bare monoclinic HfO2(-111), C atom (in C9H21O3Ti; bonded to H, O and 2 C; one of 3 alike) of the adsorbed product of the step Ti(OiPr)4 → Ti(OiPr)3* + OiPr*, coverage 0.76 per nm² by HSE06 ΔSCF on r²SCAN+rVV10 geometries (remark: not checked against measurements; the product may have lower forms) → core-level C 1s binding-energy shift (relative to C bonded to H, O and 2 C in gaseous Ti(OiPr)4) 0.02 eV
amorphous SiO2 film with TiN(001) top and bottom electrodes and 1.7 × 10¹⁴ cm⁻² of extra oxygen, Si atom (bonded to 3 O at 1.66 to 1.74 Å and 1 Ti at 2.78 Å; 1.2 Å from the defect's centre; 2.6 Å into the amorphous SiO2 from the electrode's outer plane) at an O vacancy (1.9 Å into the amorphous SiO2 from the electrode's outer plane) in a stack by DFT (r2SCAN) (remark: one small model of the interface) → ground-state Bader charge of Si 2.02 e, number of screening electrons drawn onto the core-hole atom in states within roughly 1 eV of the Fermi energy 0.01
the aqueous oxidation of the Al-N bond of Al(OH)2(H2O)-NH2 (a cluster model of AlN) by H2O2, 3 further explicit waters, etchant at 1 mol/L, multistep oxidation by DLPNO-CCSD(T)/CBS//B3LYP-D4 plus ωB97M-V/SMD solvation (remark: this method missed its lab check; the change with temperature is unreliable; the metal has fewer neighbors than in many solids, so may react far more easily than its film; the metal may hold too few waters; ωB97M-V's barriers on metals are below measured ones) → log₁₀(k_TST/s⁻¹) per bond (80 °C, [etchant] = 1 M) -11.3
V migration along the hcp Ru (10-12)[1-210] symmetric tilt GB by DFT (PBEsol) (remark: the same calculation in r2SCAN missed its lab check; may depend on the cell's width) → Em of the V interstitial/interstitialcy along [10-1-1] 2.12 eV
SrO-terminated SrMoO3(001) top electrode / P4mm PbTiO3(001) / SrO-terminated SrRuO3(001) bottom electrode stack in short circuit, 17 cation planes thick, ending in TiO2, cubic perovskite SrRuO3 and cubic perovskite SrMoO3 strained to fit the film, abrupt single-domain model, polarized away from the top interface, reached by spontaneous reversal from the opposite polarity by RPBE on r²SCAN+rVV10 geometries (remark: not checked against measurements; carriers spilled into the film in r2SCAN+rVV10, so barriers and fields reflect a pinned band edge, not the interface) → through-thickness electric field in the film (positive along P, negative against it) -2.9 MV/cm
rutile GeO2 (P42/mnm), Ir on Ge's site, in its lowest form at each charge by hybrid DFT (HSE06) (remark: the supercell may bias an open shell's anisotropy; not checked against measurements) → thermodynamic transition level ε(+1/0) relative to the valence band maximum at a hydrostatic volumetric strain of -1.5% 1.457 eV, thermodynamic transition level ε(+1/0) relative to the valence band maximum at a hydrostatic volumetric strain of +1.5% 1.451 eV, Fermi level above EV at which the stable charge state changes between +1 and 0, with -2% biaxial strain in the (001) plane 1.464 eV, Fermi level above EV at which the stable charge state changes between +1 and 0, with +2% biaxial strain in the (001) plane 1.492 eV, ε(+1/0) − E_VBM under [100] uniaxial stress at -1% strain 1.457 eV, ε(+1/0) − E_VBM under [100] uniaxial stress at +1% strain 1.461 eV
sulfur-vacancy–chlorine complex near the interface of amorphous-HfO2-capped monolayer WS2, 1.5 Å inside the WS2 monolayer, measured from interface 1 by HISS (remark: one site in one model; includes a wider rearrangement of the stack; its depth differs with its charge; the same calculation in HSE06 missed its lab check) → (+1/-1) charge transition level above the VBM of monolayer WS2 1.55 eV, (-1/-2) charge transition level above the VBM of monolayer WS2 1.45 eV
amorphous Al2O3 with 7.2 OH per nm², Cl atom (bonded to Mo) of intact adsorbed MoCl5, coverage 0.90 per nm² by r²SCAN on r²SCAN+rVV10 geometries (remark: one small patch, and a learned potential made the glass; the surface is metastable, as it has a lower form) → ground-state Bader charge of Cl -0.37 e
•N≡Ga2Al dangling bond with the N replaced by O, near the interface of Si3N4 on polar-face Al0.25Ga0.75N, interface 2 (Si3N4 on N-polar Al0.25Ga0.75N(000-1)), 1.1 Å into the Al0.25Ga0.75N by DFT (r2SCAN) (remark: one site in one model; not checked against measurements) → passivation ΔE referenced to molecular O2 and N2, midgap Fermi level of Al0.25Ga0.75N, negative if exothermic -4.19 eV
Ir(111), with a quarter layer of O in fcc hollows (2×2), band of the bend of IrH bonded to 9 Ir (the lower in wavenumber of 2 such; one mode per cell) at the reacting site after the step Pt(MeCp)Me3 → C9H15Pt* + H* (Pt(MeCp)Me3 dissociates at a C-H bond of the ring's methyl), 1.0 nm² cell by r²SCAN+rVV10 (remark: such values missed their lab check in r2SCAN+rVV10; the product may have lower forms) → band position (harmonic approximation) 481 1/cm, harmonic vibrational frequency upon H-to-D isotopic substitution 342 1/cm
zinc blende boron nitride, pair made of interstitial H and a S dopant on a N site (H_i–S_N), charge +1, spin 1/2, about Cs symmetry, nucleus: S with 4 B at 1.72 to 1.80 Å, part of the defect, 1.72 Å from the atom with the most spin by hybrid DFT (HSE06) (remark: this charge is never the stable one; the isotropic part lacks core polarization) → smallest-magnitude principal component of A(³³S) -13.1 MHz, intermediate-magnitude principal value of the ³³S hyperfine tensor -14.2 MHz, largest-magnitude principal value of the ³³S hyperfine tensor -17.4 MHz
Zn hopping along the Rh/TiN coincidence interface (Rh(111) ∥ TiN(111), Ti-terminated), 16:13 coincidence cell, rotation angle 13.9°, TiN strained by -0.4% and -0.4% by RPBE (remark: the same calculation in r2SCAN missed its lab check; an idealized interface) → excess energy of Zn on a substitutional site over the most favorable Zn configuration there 0.00 eV
Hf0.5Zr0.5O2 in the polar orthorhombic Pca2_1 structure with Mg replacing 3.12% of the cations and O vacancies on 1.56% (compensating) and 1.56% (uncompensated) of the O sites, unstressed, disorder represented by a single Zr16Hf15MgO62 quasirandom cell by r²SCAN+rVV10 (remark: not checked against measurements) → bulk modulus (Voigt–Reuss–Hill average) 209 GPa, G_VRH 105 GPa
chlorine interstitial defect in amorphous In-Ga-Zn oxide of metal composition In:Ga:Zn = 5:1:3 by HISS (remark: a learned potential made the glass; not checked against measurements; a lower hop is often missed; one hop doesn't show how mobile it is) → σ over sites of the minimum single-hop migration barrier, Cl at q = -1 0.86 eV
gaseous C5F12, name: perfluoropentane by binary-encounter-Bethe (BEB) theory on G0W0 levels//ωB97X-D3(BJ) (remark: this method missed its lab check) → maximum of the total ionization cross section σ_ion(E) for electron collisions 20.5 Å²
4H-SiC (P63mc), Sc on Si's site next to Sc on Si's site, 4H polytype, charge -1, spin 1/2, on the quasi-cubic site of Si and the quasi-cubic site of Si, about C1 symmetry, nucleus: Si with 4 C at 1.81 to 1.89 Å, 1.81 Å from the atom with the most spin, mean of 2 alike by hybrid DFT (HSE06) (remark: the isotropic part lacks core polarization) → Fermi-contact hyperfine coupling a for silicon-29 29.4 MHz, ²⁹Si anisotropic hyperfine parameter b (with A∥ = a + 2b) 0.41 MHz
C on O's site with added H near the interface of amorphous HfO2 on amorphous InGaZnO4, 1.0 Å into the amorphous InGaZnO4 from interface 2 by DFT (r2SCAN) (remark: one site in one model; one charge is only metastable; the glass itself may hold the carrier; the passivant doesn't stay bonded at the defect; includes a wider rearrangement of the stack; an unsure charge correction; the same calculation in HSE06 missed its lab check) → trap energy ET − EV for the +6/+5 transition, with respect to the a-InGaZnO4 valence band -0.16 eV, trap energy ET − EV for the +5/-1 transition, with respect to the a-InGaZnO4 valence band 2.26 eV
F_i in amorphous InGaZnO4 with a low mass density of 4.75 g/cm³, mean of the values at the individual sites by DD-PBE0 + transition-state theory with r²SCAN prefactors (remark: a learned potential made the glass; not checked against measurements; a lower hop is often missed; one hop doesn't show how mobile it is; leaves out hops that are too fast for the theory, which lowers the mean) → log10 of the lowest-barrier hop rate per second, charge -1, F moving to another site, at 100 °C 0.1, log10 of the lowest-barrier hop rate per second, charge -1, F moving to another site, at 250 °C 3.7, log10 of the lowest-barrier hop rate per second, charge -1, F moving to another site, at 400 °C 5.7
luzonite Ga0.75Al0.25As, Cl dopant on an As site (Cl_As), ordered structure, atoms exchanged with the bulk elements by r²SCAN with HSE06 band edges (remark: not checked against measurements) → midgap formation energy 0.85 eV, favored charge state for the Fermi level at the gap center 2 e
α-quartz silicon(IV) oxide (P3221), pair made of a Hf dopant on a Si site and a B dopant on a Si site (Hf_Si–B_Si), global-minimum configuration found for each charge state by DFT (r2SCAN) (remark: the supercell may bias an open shell's anisotropy; not checked against measurements) → strain derivative of the formation energy in charge state 0 under tensile biaxial strain in the (001) plane -22 meV/%, minimum ∂E_form/∂ε over orientations, uniaxial tension along [100] with lateral relaxation, charge state 0 -42 meV/%, strain derivative of the defect formation energy for uniaxial stress along [100] (tensile strain positive), charge state 0, maximum over defect orientations 49 meV/%
single Mg adatom at a close-packed step on vicinal Al(100) by DFT (PBEsol) (remark: the same calculation in r2SCAN+rVV10 missed its lab check on barriers) → activation energy for adatom hopping on the upper terrace 0.413 eV, hop barrier for an adatom attached at the step's foot, moving along the step 0.193 eV, hopping barrier for interlayer transport down the step, measured from the upper-edge site 0.585 eV, additional step-edge barrier for hopping down, taken as descent saddle energy minus terrace saddle energy 0.167 eV, descent saddle-point energy for the exchange mechanism, relative to the upper-edge adsorption site 0.477 eV, Ehrlich-Schwoebel (ES) barrier, exchange mechanism, as descent saddle minus terrace saddle 0.059 eV
H2SO4-facilitated splitting of the Si–N linkage of Si(OH)3-NHSiH3 (a molecular model of silicon nitride) by water in aqueous media, 1 M pre-complexed etchant, +3 explicit H2O, associative route by PBE0-D3(BJ)/SMD//B3LYP-D4 (remark: this method missed its lab check) → G(reactant complex) − G(separated reactants) at 25 °C 2.1 kJ mol⁻¹
3C-gallium monophosphide, pair made of a Ga monovacancy and a Si dopant on a Ga site (V_Ga–Si_Ga), charge 0, Cs symmetry, local vibrational mode: the 3rd highest of 4 by DFT (r2SCAN) (remark: the ground state's spin is unsure; a nearby empty level may soften the modes too much) → isotopic shift Δν in the harmonic approximation (³⁰Si relative to ²⁸Si at the Si atom of the defect) -7.5 1/cm
diamond cubic elemental silicon (Fd-3m), pair made of interstitial Cr and an Au substitutional (Cr_i–Au_Si), charge +1, spin 1, about C3v symmetry, nucleus: Si with 3 Si at 2.35 to 2.40 Å, 1 Au at 2.49 Å and 1 Cr at 2.72 Å, 2.72 Å from the atom with the most spin, mean of 3 alike by PBEsol on HSE06 geometries (remark: may be spin-contaminated) → spin density integrated over the atom's Voronoi cell -0.071 electrons
cation-deficient wurtzite Al0.75Sc0.25N with 2.08% of cation sites vacant to compensate O on 6.25% of anion sites, (0001) film under -1% biaxial strain, one quasirandom Al35Sc12N45O3 supercell, lowest of the unconstrained polarization-reversal paths found, 48 f.u. reversed by r²SCAN+rVV10 → transition-state volume per cation 22.49 Å^3, c/a (TS) 1.602, calculated E_gap (at the transition state) 3.73 eV
the reaction SiClI3* → SiI3* + Cl* on Co/Si-terminated CoSi2(110) by harmonic transition-state theory on r²SCAN+rVV10//rev-vdW-DF2 (remark: the same calculation in rev-vdW-DF2 missed its lab check on barriers; a lower path, on which other bonds change too, may exist) → log10 of the forward rate constant in s⁻¹ at 200 °C 5.4, log10 of the forward rate constant in s⁻¹ at 300 °C 6.7, log10 of the forward rate constant in s⁻¹ at 400 °C 7.7, log10 of the backward rate constant in site⁻¹ s⁻¹ at 300 °C and unit coverages -4.4, log10 of the reactive uptake coefficient per gas-surface collision at T = 300 °C -0.3
Pd3 cluster adsorbed on clean ZrN(100), without surface reaction by RPBE (remark: the same calculation in r2SCAN+rVV10 missed its lab check; the program warned about an electronic state; the flat form isn't level) → energy of the heaped or upright form relative to the flat-lying form 0.02 eV
Ni-site Cl at the NiSi2(111)–TiN(111) coincidence interface with Si and Ti terminations, respectively, solute on an Ni site, 0.6 Å from the interface, 0.88 nm²/solute, 7:12 matched surface cells, rotated 10.9°, TiN strained by -2.8%/-2.8% by DFT (r2SCAN) (remark: not checked against measurements; an idealized interface, with no sites tried inside the TiN; the solute relaxes over 1 Å off that site) → solute binding energy relative to a substitutional site in bulk NiSi2, negative if bound -2.26 eV
A-lanthanum sesquioxide, C dopant on a La site (C_La), charge +1, at a 4-fold site of O, 4-fold site of O and a 4-fold site of O, C1 symmetry, local vibrational mode: the 2nd highest of 6 by DFT (r2SCAN) (remark: its lab check passed, but had no case like this; the structure may be metastable in r2SCAN) → harmonic wavenumber ν̃ 1325 1/cm, harmonic vibrational wavenumber after ¹²C → ¹³C isotopic substitution of the defect's C 1286 1/cm, harmonic wavenumber after ¹⁶O → ¹⁸O isotopic substitution of one oxygen atom 1.31 Å from the defect's carbon 1315 1/cm
otherwise hydrogen-covered germanium (001)-(2×1) surface, reaction PCl3(g) → PCl2* + Cl* (dissociative adsorption) at the two atoms of one dimer (bare Ge and bare Ge), surface cell area 2.56 nm² by transition-state theory on r²SCAN+rVV10 (remark: this method missed its lab check on barriers; a higher saddle may lie on the way) → log10 of the gas-surface reaction rate in s⁻¹ per free site at a reactant gas pressure of 1 Torr and 300 °C 2.8, log10 of the gas-surface reaction rate in s⁻¹ per free site at a reactant gas pressure of 1 Torr and 400 °C 2.6, log10 of the gas-surface reaction rate in s⁻¹ per free site at a reactant gas pressure of 1 Torr and 500 °C 2.4, log10 of the rate constant in s⁻¹ from the adsorbed state at 300 °C 7.3, log10 of the rate constant in s⁻¹ from the adsorbed state at 400 °C 8.1, log10 of the rate constant in s⁻¹ from the adsorbed state at 500 °C 8.7
GaInSeTe2 in a single α-In2Se3-type layer with bottom-up stacking Te, Ga, Se, In, Te, reversed polarity (4-fold metal at top), cell clamped to the polar one (4-fold metal at bottom) by r²SCAN+rVV10 (remark: not checked against measurements; the reversed form is unstable) → step in the planar-averaged electrostatic potential, upper vacuum minus lower 0.846 V
volume diffusion of Mn in fcc Rh by RPBE (remark: the same calculation in r2SCAN missed its lab check) → migration barrier of the Mn_Rh–V_Rh complex 1.67 eV